Calculated properties

Sr₄Al₆O₁₂Se in I4̄3m, No. 217, (110) surface | DFT-r2SCAN (remark: may be polar) | surface energy per unit area 1.33 J/m²
Ba₈Sr₇Bi₈In₈ZrO₄₈ in P1, No. 1, (21̄0) surface | DFT-r2SCAN | surface energy per unit area 1.06 J/m²
manganese osmium silicide Mn₃Os₂Si₃ in P6₃/mcm, No. 193 | DFT-r2SCAN | maximum local magnetic moment 3.45 μ_B | saturation magnetic polarisation J_s 0.00 T | absolute value of the spin polarization at E_F 0.00 % | FM stabilisation energy against the most favourable competing order -21 meV per magnetic atom
Zr4AlC2 in Cmcm, (001) surface | DFT-r2SCAN | r²SCAN adsorption energy of H -1.43 eV